Calculated properties

With r²SCAN, we obtain for a Sb atom occupying a Si lattice site (next to 4 Si) in tetragonal ordered Sn0.125Ge0.25Si0.625 [I-42m] (1 in every 25 substituted) a lattice constant a of 5.663 Å, a unit-cell parameter c of 11.30 Å, an average distance from the dopant site to its 4 nearest neighbors of 2.574 Å and a relative change in volume per atom of 1.396 %.
Calculations on a neutral Mn vacancy in Ca3MnN3 [Cmcm] (56-atom cell) with r²SCAN yield a mean radial shift ⟨Δr⟩ of the defect's first neighbours (negative if inward) of 0.385 Å and a largest displacement magnitude among host-lattice atoms of 0.440 Å.
Calculations on a (110)-oriented monoclinic Mg2Si3O8 surface [C2/m] (14.2 Å slab) with r²SCAN yield a conduction band minimum below the vacuum level of 2.55 eV.
Calculations on a Fe atom occupying a Mn lattice site in monoclinic Mn2RaO3 [C2/m] (1 in every 12 substituted) with LDA yield a total spin magnetic moment of the cell of 0.930 Bohr magnetons and a maximum local spin moment of 4.100 Bohr magnetons.
With PBEsol, we obtain for neutral antisite Ti on the Ta sublattice in hexagonal Ta3Ti2Ge3 [P6_3/mcm] (32-atom cell, chemical potentials of the pure elements) (remark: doubtful: the cells may differ in a second way, such as a distortion that only some of them made, so their differences needn't come from the stated change) a ΔEf of -0.82 eV.
Calculations on a neutral Zr vacancy (site 1 of 2) in monoclinic ordered Zr0.75Ti0.25Te2 [C2/m] (supercell size: 24 atoms) with HSE06+D3(BJ) yield a density of states N(E) averaged over approximately EF ± 0.4 eV of 0.359 states/eV per atom.
Calculations on a thin film exposing the (11-20) face of AuBa3 (roughly 14 Å in thickness, outermost Au sites occupied by Ag) with PBEsol yield a theoretical bandgap of 0.00 eV.
Calculations on a neutral Ba interstitial in NaBa4CuC2O10 [I-42m] (36-atom cell, from the pure elements) with MACE-MPA-0 (machine-learned potential) yield a ΔEf of 2.47 eV.